Relaxed structures from a DFT study of the reaction Nb(CH3)3Cl2* → Nb(CH3)3Cl* + Cl* on Si-terminated NbSi2(10-12) precovered with 7.8 Cl per nm²

They can include metastable forms and reference structures, such as a clean host or a free molecule. Learned potentials proposed many of the starting structures, and made any amorphous part.

A slab (Cl12Nb27Si60), relaxed in rev-vdW-DF2 with the first 45 atoms held:
99
Lattice="14.3393 0 0 -4.658 10.7008 0 0 0 25" pbc="T T F"
Si 10.837 1.617 6
Si 6.56 2.243 6.037
Si -0.275 5.184 6
Si 9.787 5.81 6.037
Si 2.952 8.751 6
Si -1.325 9.377 6.037
Si 13.782 0.504 6.487
Si 2.67 4.071 6.487
Si 5.897 7.638 6.487
Nb 8.364 0.541 6.881
Si 4.105 1.081 6.863
Nb 11.592 4.108 6.881
Si 7.332 4.648 6.863
Nb 0.479 7.674 6.881
Si 10.559 8.215 6.863
Nb 0.284 2.986 7.313
Nb 3.511 6.553 7.313
Nb 6.738 10.12 7.313
Nb 1.702 0.082 7.744
Nb 4.929 3.648 7.744
Nb 8.156 7.215 7.744
Si 9.119 3.031 7.763
Si -1.993 6.598 7.763
Si 1.234 10.165 7.763
Si 12.238 1.901 8.138
Si 1.126 5.468 8.138
Si 4.353 9.035 8.138
Si 6.803 2.023 8.588
Si 2.526 2.649 8.626
Si 10.03 5.59 8.588
Si 5.753 6.216 8.626
Si -1.082 9.157 8.588
Si 8.981 9.783 8.626
Si 9.748 0.911 9.076
Si -1.364 4.478 9.076
Si 1.863 8.045 9.076
Nb 4.331 0.947 9.47
Si 0.071 1.487 9.451
Nb 7.558 4.514 9.47
Si 3.298 5.054 9.451
Nb 10.785 8.081 9.47
Si 6.525 8.621 9.451
Nb 10.589 3.393 9.901
Nb -0.523 6.96 9.901
Nb 2.704 10.526 9.901
Nb 12.007 0.495 10.317
Nb 0.901 4.051 10.313
Si 8.284 6.999 10.34
Nb 4.131 7.638 10.297
Si 5.117 3.435 10.351
Si -2.765 10.603 10.356
Si 8.199 2.293 10.692
Si 11.45 5.84 10.697
Si 0.336 9.432 10.709
Si 2.768 2.387 11.228
Si 12.833 3.115 11.165
Si 5.967 5.977 11.219
Si 9.117 9.528 11.211
Si 4.964 10.218 11.214
Si 1.714 6.623 11.302
Si -2.169 8.511 11.625
Si 8.989 4.926 11.654
Si 5.714 1.35 11.807
Nb 0.31 1.434 11.974
Nb 3.506 4.913 12.007
Nb 6.698 8.491 12.044
Si 10.349 1.937 12.079
Si -0.652 5.475 12.109
Si 2.506 8.946 12.124
Nb 9.84 7.334 12.391
Nb 6.674 3.785 12.476
Nb 3.358 0.14 12.614
Nb 8.053 0.914 12.844
Si 12.35 0.864 12.88
Nb 11.245 4.435 12.898
Si 4.373 7.248 12.857
Nb 0.047 8.084 12.865
Si 0.969 3.934 12.962
Si -3.749 9.895 13.088
Si 7.463 6.226 13.179
Si 4.244 2.852 13.294
Si -2.134 6.741 13.466
Si 9.028 3.267 13.676
Si 1.183 10.365 13.658
Si 4.39 9.325 13.809
Si -1.09 2.919 13.867
Cl 7.127 9.983 14.245
Si 2.51 5.373 14.255
Cl 2.974 1.7 14.699
Cl 9.862 8.594 14.724
Cl -1.348 9.195 14.732
Cl 5.808 3.213 14.87
Cl 1.232 7.027 14.917
Cl 8.813 1.707 15.262
Cl -2.456 5.64 15.316
Cl 1.312 10.563 15.746
Cl -0.707 2.433 15.882
Cl 4.472 8.964 15.88
Cl 2.975 4.768 16.178
